First-principles data

the reaction MoO(OH)I2* → MoO2I2* + H* on Mo(321) by RPBE//rev-vdW-DF2 (remark: a bond is so stretched that an adsorbate may be little more than its pieces; the barrier may be far too high, as the path may not begin at the reactant's lowest pose) → barrier height from the adsorbed reactant to the transition state 0.95 eV
dissociation of adsorbed CH3C(O)CHCHCHCH into adsorbed CH2C(O)CHCHCHCH and H on Ir(211) by rev-vdW-DF2 (remark: this method missed its lab check) → barrier height from the adsorbed reactant to the transition state 0.45 eV